m-hafnium oxide, Fᵢ–C_O complex, charge 0, spin 1/2, on the O site with 3 Hf at a mean 2.08 Å, about C1 symmetry, nucleus: Hf with 7 O at 2.09 to 2.27 Å and 1 C at 2.21 Å, 2.21 Å from the atom with the most spin
functional: r2SCAN on HSE06 geometries
remark: a lower, rearranged state exists; the isotropic part lacks core polarization
¹⁷⁷Hf isotropic hyperfine parameter a_iso: -18.7 MHz
axial hyperfine constant b of hafnium-177 with A∥ = a + 2b: 0.45 MHz